DFT results

Crystal	Symmetry	Case	Functional	Remark	Result
TaRu3Al2	P4/mmm, #123	-	HISS+SOC	-	average DOS within approximately ±0.2 eV of the Fermi level 0.228 states/eV per atom
Hf3P	Cmcm, #63	neutral H in an interstitial position (H_i), Hf-rich environment, 24 atoms per supercell	rMS-RPBEl	doubtful: it includes the strain energy of another functional's geometry	formation energy -0.36 eV
NiPd5InSn	Amm2, #38	-	OFR2	doubtful: it includes the strain energy of another functional's geometry	ΔE_mix vs. P-6m2 Ni6InSn and P-6m2 Pd6InSn 25.03 meV atom⁻¹
Sc3Rh2In3	P-62m, #189	Zn substituting for In (ZnIn), 1 out of 9	PBEsol	-	substitution energy E_sub 0.42 eV
ordered BeSnP0.5As1.5	C2, #5	-	PBEsol	doubtful	static dielectric constant ε0 14.9
Au9Sn	C2/m, #12	(100) surface plane, 14.0 Å thick film	LDA	doubtful	average DOS within approximately ±0.2 eV of the Fermi level 0.264 states/eV per atom
MgGa5	C2/m	(110) surface, 11.0 Å film	r²SCAN	-	work function 4.30 eV
ordered Mg0.25Cd0.75Te	Cm, #8	(010) surface plane, 11.5 Å thick film	PBEsol	-	IP 5.48 eV
Ag2Al7	P-31m	(11-20) surface, 7.6 Å film	PBEsol	-	average DOS within approximately ±0.2 eV of the Fermi level 0.394 states/eV per atom
BaPd3Ga2	P6/mmm, #191	Zn substituting for Pd (ZnPd), 1 out of 18	r2SCAN+SOC	doubtful: it includes the strain energy of another functional's geometry	substitution energy E_sub 1.48 eV
KBa2BiO5	Immm, #71	(010) surface plane, 12.9 Å thick film	MACE-MPA-0 (machine-learned potential)	-	E_surf 0.59 J m-2
CdZn2O3	P21	neutral Zn vacancy (site 1 of 2), 24-atom cell	LDA	doubtful: the moment doesn't fit the electron count, so bands are partly filled on this k-mesh	calculated maximum gap around the Fermi energy 0.576 eV; calculated E_gap (HOMO-LUMO) 0.000 eV
Ga2Al3BN6	R3	-	HSE06	-	cell length a 5.267 Å; cell length c 14.70 Å
Sr3MnN3	P6_3/m, #176	(0001) surface plane, 7.8 Å thick film	PBEsol	doubtful	magnetic moment per atom 0.11 Bohr magnetons per atom
ordered CaGa2Sn0.25Ge0.75	I4/mmm, #139	-	PET-MAD-S 1.6 (machine-learned potential)	-	enthalpy of formation -0.28 eV/atom
W2RuB2	P4/mbm, #127	-	OFR2	-	average DOS within approximately ±0.4 eV of the Fermi level 0.576 states/eV per atom